First-principles data

Calculations on an O atom (bonded to 1 In, 1 Ga and 1 Zn at 1.85 to 2.08 Å) in low-density amorphous structure of InGaZnO4 at 5.24 grams per cubic centimetre (defect-free, quenched sample 8) with HSE06 on r2SCAN geometries (remark: such values missed their lab check; a learned potential made the glass) yield a C_Q(¹⁷O) of 4.87 MHz.